| compound | space group | system | method | remark | result |
|---|---|---|---|---|---|
| W (110) surface, no adsorbates | - | etch step SF6(g) → 3 F (each on 1 W) + SF3 (near the surface, with no covalent bond to it), where the SF3 is held as a cation (SF6 breaking its S-F bond), surface unit cell of 1.13 nm² | RPBE//r2SCAN+rVV10 | not checked against measurements | adsorption energy before reaction (negative if bound) 0.17 eV; reaction energy referenced to the separated reactants -3.65 eV |
| gas-phase EI fragmentation Te(OH) + e⁻ → [OH]⁺ + Te + 2e⁻ | - | - | CCSD(T)//ωB97X-D3(BJ) | not checked against measurements | thermodynamic threshold (T = 0 K) 15.52 eV |
| r-TiO2 (rutile phase) | - | (101) film strained 50% of the way to the lattice of MoO2, space group P1, the ideal rutile cell's axes | DFT (LDA) | the same calculation in PBEsol on the r2SCAN+rVV10 structure missed its lab check; its symmetry isn't settled | ε∞ along a 7.06; high-frequency relative permittivity ε∞ in the b direction 7.24; c-axis electronic dielectric constant 8.88 |
| α-quartz GeO2 | P3121 | vacancy of O next to a vacancy of O, charge +1, spin 1/2, about C1 symmetry | PBEsol on HSE06 geometries | this charge is never the stable one | sum of Ge atomic spin populations 0.66 electrons; sum of O atomic spin populations 0.34 electrons |